First-principles data

Calculations on orthorhombic Ti3TaSi4 in Pmmm, No. 47 (uniaxial strain ε = -1.2% along [001]) with MACE-MPA-0 (machine-learned potential) yield a strain energy of 0.816 meV atom⁻¹ and a uniaxial stress σ (positive in tension) of -1.431 GPa.

Calculations on rhombohedral Mg2SnSiO6 in R3, No. 146 (uniaxial strain ε = -3% along [0001]) with MACE-MPA-0 (machine-learned potential) yield a strain energy of 7.259 meV atom⁻¹ and a uniaxial stress σ (positive in tension) of -7.583 GPa.

Calculations on trigonal Cd2Zn2S3Se in P3m1, No. 156 (+1.5% strain along the [0001] axis, no transverse cell relaxation) with Stillinger-Weber (force field) yield a strain energy of 2.132 meV atom⁻¹ and a uniaxial stress σ (positive in tension) of 1.962 GPa.

Calculations on Ni3Cu3Sn2 in Pm (+1.5% biaxial strain in the (001) plane) with PET-OMat-S (machine-learned potential) yield a strain energy of 4.101 meV atom⁻¹ and a mean in-plane stress (negative in compression) of 3.122 GPa.

With MEAM (force field), we obtain for MnFe2CoNi8 in Pmm2 (+0.8% biaxial strain in the (010) plane) a strain energy of 1.146 meV atom⁻¹ and a mean in-plane stress (negative in compression) of 2.018 GPa.

Calculations on monoclinic PtNi3Ge2Si2 in Pm, No. 6 (+1.5% equibiaxial strain in (001), other strain components zero) with SevenNet-l3i5 (machine-learned potential) yield a strain energy of 6.035 meV atom⁻¹ and a mean in-plane stress (negative in compression) of 4.547 GPa.

With PBE+D3(BJ), we obtain for ZrGeTe4 in Cmc21 (-3.6% uniaxial strain along [001]) a strain energy of 9.086 meV atom⁻¹ and a uniaxial stress σ (positive in tension) of -2.855 GPa.

With MACE-MPA-0 (machine-learned potential), we obtain for PdRuSi2 in P21/m (+2% biaxial strain in the (001) plane) a strain energy of 9.037 meV atom⁻¹ and a mean in-plane stress (negative in compression) of 4.888 GPa.